| formula | space group | theory | electronic permittivity by r2SCAN |
|---|---|---|---|
| K₁₆TiSi₇Se₈S₁₆ | Cm | r2SCAN | 3.52 |
| Sr₂(O₂)F₂ | C2/m | r2SCAN | 2.54 |
| CuHg₂AlTe₄ | Pmn2₁ | r2SCAN | 10.68 |
| Sc₂H₃As₃O₉ | Pnma | r2SCAN | 3.31 |
| Mg₇HgCd₈Te₈Se₈ | P1 | r2SCAN | 6.03 |
| K₄SeCl₂ | I4₁/amd | r2SCAN | 2.64 |
| chalcopyrite LISe | - | r2SCAN | 5.37 |
| ordered CdTe₀.₈S₀.₂ | Imm2 | r2SCAN | 7.22 |